DFT results

Calculations on SiH3I_ads → SiH2I_ads + H_ads on silicon-terminated CoSi2(111) with RPBE//rev-vdW-DF2 (remark: the saddle is mainly another motion than the bond's breaking) yield a transition-state level on the energy profile, with the gas-phase reactant as zero of 0.54 eV.

With RPBE//rev-vdW-DF2, we obtain for SiHCl3* dissociation to SiHCl2* + Cl* at the (111) surface of copper a transition-state level on the energy profile, with the gas-phase reactant as zero of 1.49 eV.